DFT results

- monoclinic PuCoRbCl6 [C2]: DFT-HSE06 theoretical Eg (direct) 3.51 eV
- orthorhombic BaTl2I4 [Cmmm]: DFT-HSE06 theoretical Eg (direct) 2.80 eV, theoretical band gap with SOC 2.17 eV, theoretical spin-orbit-corrected direct band-gap energy 2.36 eV